We ran r2SCAN meta-GGA on the (221) surface of Ni4SiB (P4/nbm) (no spin) and found that its surface energy γ is 2.3 J/m². When InPb$_3$Te$_4$ (Fm$\bar{3}$m, No. 225) is calculated with r²SCAN+rVV10, the magnetic moment per atom is 0.0 Bohr magnetons per atom. When Te$_4$S (P3$_2$21, No. 154) (temperature: 300, bands: hse06, carriers: holes, doping: 19) is calculated with phonons at Γ and the response to a field (r²SCAN+rVV10), the relative permittivity ε$_r$ (static, AMSET input) is 26.5 and the polar phonon effective energy ħω_eff is 12 meV. We ran r²SCAN+rVV10 on Ta$_2$AcO$_6$ (P4/mmm, No. 123) and found that its bulk modulus K is 219 GPa. We ran DFT (PBEsol) on PtIrTaTiSi$_2$ (Pmm2, No. 25) and found that its magnetic moment per atom is 0.0 Bohr magnetons per atom. When V$_3$MgO$_7$ (Cm, No. 8) is calculated with r²SCAN+U, the D$_{calc}$ is 3.64 g cm⁻³ and the energy relative to the most stable decomposition products is 93 meV/atom. When CdHgTe$_2$ (I$\bar{4}$2d, No. 122) is calculated with HSE06 hybrid DFT, the calculated minimum vertical gap between the valence and conduction bands is 0.69 eV and the bandgap calculated with spin–orbit coupling (SOC) is 0.39 eV. We ran HSE06 hybrid DFT on TaGa$_6$Sr$_6$LiO$_{18}$ (R$\bar{3}$, No. 148) (carriers: electrons) and found that its HSE06 conduction-band effective mass in the light-mass direction is 0.40 mₑ, its HSE06 electron effective mass along the heaviest direction is 0.44 mₑ, its electron density-of-states effective mass (HSE06) is 0.42 mₑ, its assured m*$_{DOS}$,e (HSE06) is 0.42 mₑ, its electron Fermi-surface complexity factor calculated with the HSE06 hybrid functional is 1 and its assured N$_v$*K* for electrons (HSE06) is 1.